DFT results

We ran mBEEF on Zr2V2GeSi (P4mm, no. 99) (remark: doubtful: it includes the strain energy of another functional's geometry) and found that its ΔEf is -0.75 eV/atom.

We ran r²SCAN on NbCo4Cu (F-43m, no. 216) and found that its ΔEf is -0.01 eV/atom.

When Al6BiSbTe4 (P4/nmm) (2 + 2 superlattice) is calculated with BLYP (remark: doubtful: it includes the strain energy of another functional's geometry), the ΔEf is -0.15 eV/atom.

We ran GGA-PBEsol on FeCo2Ni2 (P4/n, no. 85) ((2,2) superlattice) and found that its ΔEf is -0.01 eV/atom.